| formula | case | theory | zero-point energy [eV] |
|---|---|---|---|
| gaseous GeMe3(OSiH3)⁺ | doublet, cation of: trimethyl(siloxy)germane | ωB97X-D3(BJ) | 3.753 |
| gaseous AlH(NEtMe) | name: (ethylmethylamido)hydridoaluminium | ωB97X-D3(BJ) | 3.194 |
| gaseous W(NMe2)⁻ | quintet, anion of: (dimethylamido)tungsten | ωB97X-D3(BJ) | 2.175 |
| gaseous Ru(O2CH)3 | name: tris(formato)ruthenium | ωB97X-D3(BJ) | 2.029 |